optPBE-vdW run on Ga2Al2AsSb3 (space group P3m1) finished: electronic density of states near the Fermi level (within about 0.2 eV) = 0.039 states/eV per atom
WC run on monoclinic V2NbC2 (space group C2/c) finished: electronic density of states near the Fermi level (within about 0.2 eV) = 0.560 states/eV per atom
PBEsol run on LuTiN2 (space group R-3m) finished: electronic density of states near the Fermi level (within about 0.2 eV) = 0.323 states/eV per atom, mean magnitude of the group velocity on the Fermi surface = 5.885 10⁵ m/s, Voigt–Reuss–Hill shear modulus = 176.5 GPa, E_Hill = 424.4 GPa, stiffness matrix element C11 = 456.6 GPa, stiffness matrix element C12 = 117.4 GPa
PBEsol run on CaMgScIn (space group F-43m) finished: electronic density of states near the Fermi level (within about 0.2 eV) = 0.667 states/eV per atom, mean magnitude of the group velocity on the Fermi surface = 2.888 10⁵ m/s, Voigt–Reuss–Hill shear modulus = 30.65 GPa, E_Hill = 75.75 GPa, stiffness matrix element C11 = 67.56 GPa, stiffness matrix element C12 = 37.83 GPa
HSE06 run on orthorhombic InPd2Ga (space group Cmcm) finished: electronic density of states near the Fermi level (within about 0.2 eV) = 0.241 states/eV per atom
LAK run on rhombohedral ZnZr2N (space group R-3m) finished: electronic density of states near the Fermi level (within about 0.2 eV) = 0.422 states/eV per atom, mean magnitude of the group velocity on the Fermi surface = 4.244 10⁵ m/s
HSE06 run on LiRh2Ge (space group Fm-3m) finished: electronic density of states near the Fermi level (within about 0.2 eV) = 0.199 states/eV per atom, mean magnitude of the group velocity on the Fermi surface = 10.81 10⁵ m/s
HSE06 run on cubic V3In (space group Pm-3n), constrained to the Ta3In lattice finished: electronic density of states near the Fermi level (within about 0.2 eV) = 0.392 states/eV per atom, spin polarisation near the Fermi level = -14.05 %, largest atomic spin magnetic moment = 1.306 μB
LDA run on TaTiN (space group P4/nmm) finished: electronic density of states near the Fermi level (within about 0.2 eV) = 0.901 states/eV per atom
HSE06 run on tetragonal Ta2Pt2In (space group I4/mmm) finished: electronic density of states near the Fermi level (within about 0.2 eV) = 0.271 states/eV per atom
LDA run on tetragonal Fe5SiAs (space group P4/mmm), biaxially strained by -3% in the (001) plane finished: electronic density of states near the Fermi level (within about 0.2 eV) = 1.314 states/eV per atom, spin polarisation near the Fermi level = -54.55 %, largest atomic spin magnetic moment = 1.895 μB
r2SCAN+SOC run on MoPt2-type VPt2, biaxially strained by -0.75% in the (010) plane finished: electronic density of states near the Fermi level (within about 0.2 eV) = 0.654 states/eV per atom, mean magnitude of the group velocity on the Fermi surface = 4.750 10⁵ m/s, ΔE vs. the undeformed cell = 1.761 meV per atom, average in-plane stress (σ_xx + σ_yy)/2 (tensile > 0) = -2.538 GPa